First-principles data

Crystal  Case  Theory  Remark  Result
SiO₂(101) (α-cristobalite, 4.9 single silanols/nm²)  band of the symmetric C-H stretch of CH3 bonded to In (2 modes per cell) at the reacting site after the step O-SiMe3* + InMe3 → O-InMe2* + SiMe4 (earlier: SiMe3(NMe2) binds at O-H and loses NMe2 as HNMe2), cell area 1.6 nm²  PBEsol  another conformer than in r2SCAN+rVV10; the product may have lower forms  mean length of the bonds involved in the stretch 1.101 Å
β-Si₃N₄(0001) (NH₂: 6.0 nm⁻², NH: 6.0 nm⁻²)  band of the symmetric C-H stretch of CH3 bonded to O (2 modes per cell) at the reacting site after the step N-H* + SiPh(OMe)3 → N-SiPh(OMe)2* + MeOH, cell area 1.5 nm²  rev-vdW-DF2  the product may have lower forms  mean length of the bonds involved in the stretch 1.104 Å
clean Mo(110) surface  band of the C-H stretch of CH bonded to two C and two Mo (mixed with the antisymmetric C-H stretch of CH3 bonded to C; one mode per cell) at the reacting site after the step Pt(MeCp)Me3 → Pt(MeCp)Me2* + Me*, cell area 1.1 nm²  PBEsol  other bonds also changed, which the equation doesn't show; the product may have lower forms  mean length of the bonds involved in the stretch 1.101 Å
clean Ru(0001) surface  band of the symmetric C-H stretch of CH3 bonded to N (3 modes per cell) at the reacting site after the step Ta(NMe2)5 → Ta(NMe2)4* + NMe2*, cell area 1.0 nm²  rev-vdW-DF2  the product may have lower forms  mean length of the bonds involved in the stretch 1.112 Å
hydroxyl-terminated α-Al₂O₃(0001) (15.3 μ-OH/nm²)  band of the Ru-C stretch of CH bonded to two C and Ru (mixed with the skeletal bend at CH bonded to two C and Ru; the lower in wavenumber of 2 such; one mode per cell) at the reacting site after the step Ru(chd)(CO)3 → Ru(chd)(CO)2* + CO (chd = 1,3-cyclohexadiene), cell area 1.4 nm²  PBEsol  the product may have lower forms  mean length of the bonds involved in the stretch 2.186 Å
amorphous HfO2 with 6.7 F per nm²  band of the antisymmetric Hf-F stretch of F bonded to two Hf (one mode per cell), 1.2 nm² cell  r2SCAN+rVV10  one small patch, and a learned potential made the glass  mean length of the bonds involved in the stretch 2.118 Å; Cartesian spring constant between the bonded atoms along the internuclear axis 6.6 eV/Å²; proportion of the band due to the named motion 79 %